r2SCAN+rVV10 run on Br4RaRb2 (I-42d, tetragonal) finished: valence-band hole effective mass within the ab plane = 4.1 m₀, hole eff. mass (c direction) = 5.6 m₀
r2SCAN run on LaMg2Pd2 (I4/mmm) finished: elastic constant C11 = 94.6 GPa, elastic constant C12 = 60.4 GPa, elastic constant C13 = 61.5 GPa, elastic constant C33 = 113 GPa, elastic constant C44 = 15.4 GPa, elastic constant C66 = 26.8 GPa
r2SCAN run on InN2Ti3 (P6_3/mmc, hexagonal) finished: average Bader volume of In = 24.4 Å³, average Bader volume of Ti = 9.5 Å³, average Bader volume of N = 11.6 Å³
r2SCAN+rVV10 run on FeTaSe2 (P21/c) finished: total magnetic moment per atom = 0.00 μB per atom